At the r²SCAN level, neutral H_i in hexagonal Mg6Y2Zr (P6/mmm) (supercell size: 27 atoms) shows a density of electronic states g(E) within roughly 0.4 eV on either side of the Fermi level of 0.765 states/eV per atom.

According to r²SCAN, neutral V_Au (site 3 of 5) in orthorhombic Au5Ag (Amm2) (supercell size: 36 atoms) has a density of electronic states g(E) within roughly 0.4 eV on either side of the Fermi level of 0.286 states/eV per atom.

According to MS-PBEl, Pb_Cr in C15 TaCr2 (site fraction 1/16) has a density of electronic states g(E) within roughly 0.4 eV on either side of the Fermi level of 0.850 states/eV per atom.

At the HLE17 level, Cu substituting for Ti in TiPd2 (I4/mmm) (1 in 9) shows a density of electronic states g(E) within roughly 0.4 eV on either side of the Fermi level of 0.701 states/eV per atom.

At the BEEF-vdW level, a neutral Mo-on-Ta antisite in TiTaMo2 (P4/mmm) (32-atom cell) shows a density of electronic states g(E) within roughly 0.4 eV on either side of the Fermi level of 1.182 states/eV per atom.

At the PBEsol level, Lu_Ir in rutile-type iridium(IV) oxide (site fraction 1/8) shows a density of electronic states g(E) within roughly 0.4 eV on either side of the Fermi level of 0.504 states/eV per atom.

At the WC level, neutral V_Y in AuCu3-type YTl3 (supercell size: 32 atoms) shows a density of electronic states g(E) within roughly 0.4 eV on either side of the Fermi level of 0.553 states/eV per atom.

At the HSE06 level, tetragonal V2W (I4/mmm) shows a density of electronic states g(E) within roughly 0.4 eV on either side of the Fermi level of 0.986 states/eV per atom.

According to r²SCAN, orthorhombic LaAl2SnSi (Cmcm) has a density of electronic states g(E) within roughly 0.4 eV on either side of the Fermi level of 0.587 states/eV per atom and a maximum phonon frequency at Γ (simulation cell) of 343.1 cm^-1.

At the LDA level, Mo_Ta in rhombohedral Ta2RhC (R-3m) (site fraction 1/14) shows a density of electronic states g(E) within roughly 0.4 eV on either side of the Fermi level of 0.572 states/eV per atom.

According to optB88-vdW, a neutral La vacancy in LaRh4Ge2 (P42/mnm) (28-atom cell) has a density of electronic states g(E) within roughly 0.4 eV on either side of the Fermi level of 0.702 states/eV per atom.

According to r²SCAN, neutral Ca_Zn (7-fold site) in trigonal Ca2Zn6Si3 (P31m) (supercell size: 33 atoms) has a density of electronic states g(E) within roughly 0.4 eV on either side of the Fermi level of 0.221 states/eV per atom.

At the TM level, Ba_Sr (site 1 of 2) in tetragonal Sr8Sb5Te (I-4) (site fraction 1/16) shows a density of electronic states g(E) within roughly 0.4 eV on either side of the Fermi level of 0.588 states/eV per atom.

At the HSE06 level, O_N (site 4 of 4) in tetragonal Ti5Ta3N4 (P4mm) (site fraction 1/16) shows a density of electronic states g(E) within roughly 0.4 eV on either side of the Fermi level of 0.448 states/eV per atom.

According to LDA, neutral V_Sc (16-fold site) in monoclinic Sc3Ni7P4 (C2/m) (supercell size: 28 atoms) has a density of electronic states g(E) within roughly 0.4 eV on either side of the Fermi level of 0.621 states/eV per atom.

At the LDA level, cubic BaZn3P3 (Pm-3n) shows a density of electronic states g(E) within roughly 0.4 eV on either side of the Fermi level of 0.180 states/eV per atom.

At the vdW-DF3-opt1 level, neutral V_As in hexagonal Nb4AlC2As (P-6m2) (supercell size: 32 atoms) shows a density of electronic states g(E) within roughly 0.4 eV on either side of the Fermi level of 0.425 states/eV per atom.

According to BEEF-vdW, tetragonal Rh4ZnGe2 (P4/mmm) has a density of electronic states g(E) within roughly 0.4 eV on either side of the Fermi level of 0.363 states/eV per atom.

At the PBEsol level, tetragonal MnPt4Co4 (I4/mmm) shows a density of electronic states g(E) within roughly 0.4 eV on either side of the Fermi level of 1.063 states/eV per atom, a spin polarisation of the electronic states near the Fermi level of -36.43 % and a largest on-site spin moment of 3.249 μ_B.

According to r²SCAN, Mo_Ru in tetragonal Ru2CoNi2Al5 (P4/mmm) (site fraction 1/8) has a density of electronic states g(E) within roughly 0.4 eV on either side of the Fermi level of 0.403 states/eV per atom, a spin polarisation of the electronic states near the Fermi level of 8.61 % and a total spin magnetic moment of the cell of 4.521 μ_B.

According to PBEsol, Bi_Si in beta-zirconium monosilicide (site fraction 1/12) has a density of electronic states g(E) within roughly 0.4 eV on either side of the Fermi level of 0.403 states/eV per atom.

According to HISS, orthorhombic ScNiZn4 (Pmma) has a density of electronic states g(E) within roughly 0.4 eV on either side of the Fermi level of 0.357 states/eV per atom.

According to HSE06, neutral V_Ir (site 2 of 3) in tetragonal La2Ir4CuSi3 (P-4m2) (supercell size: 30 atoms) has a density of electronic states g(E) within roughly 0.4 eV on either side of the Fermi level of 0.390 states/eV per atom.

At the r²SCAN+rVV10+SOC level, Cd substituting for Cu (next to 8 Al and 3 Ni) in Ni2Cu4Al9 (P-3m1) (1 in 12) shows a density of electronic states g(E) within roughly 0.4 eV on either side of the Fermi level of 0.222 states/eV per atom.

At the LDA level, a neutral Ta-on-Mo antisite (site 1 of 4) in TaMo4CN4 (P3m1) (40-atom cell) shows a density of electronic states g(E) within roughly 0.4 eV on either side of the Fermi level of 0.384 states/eV per atom.

According to rev-vdW-DF2, LiSrZnF6 (P312) has a density of electronic states g(E) within roughly 0.4 eV on either side of the Fermi level of 0.636 states/eV per atom.

At the rev-vdW-DF2 level, neutral Se_S (next to 2 Hf and 1 Ti) in monoclinic HfTiS2Se2 (Pm) (supercell size: 24 atoms) shows a density of electronic states g(E) within roughly 0.4 eV on either side of the Fermi level of 0.235 states/eV per atom.

According to SOGGA, a nanosheet of NbSn3S8 has a density of electronic states g(E) within roughly 0.4 eV on either side of the Fermi level of 0.219 states/eV per atom.

According to LDA, neutral V_C in rhombohedral Sc2CS (R-3m) (supercell size: 28 atoms) has a density of electronic states g(E) within roughly 0.4 eV on either side of the Fermi level of 0.226 states/eV per atom.

At the OFR2 level, tetragonal IrPdNi4Ge4Si2 (I4mm) shows a density of electronic states g(E) within roughly 0.4 eV on either side of the Fermi level of 0.475 states/eV per atom and a ΔE_mix vs. P4mm PdNi2Ge2Si and P4mm IrNi2Ge2Si of -3.415 meV per atom.

At the vdW-DF-cx level, TaRuNiCu (Pmmm) shows a density of electronic states g(E) within roughly 0.4 eV on either side of the Fermi level of 0.351 states/eV per atom.

At the r²SCAN level, rhombohedral HfZr3WC5 (R3m) (remark: doubtful: the cells may differ in a second way, such as a distortion that only some of them made, so their differences needn't come from the stated change) shows a density of electronic states g(E) within roughly 0.4 eV on either side of the Fermi level of 0.208 states/eV per atom.